- monoclinic HfPd2Si4Ta3 (space group Cm): MACE-MPA-0 (machine-learned potential) mean atomic volume 15.3 Å3/atom
- ZnCdN12 (space group P1): PET-OMAD-S+D3(BJ) (machine-learned potential) mean atomic volume 14.5 Å3/atom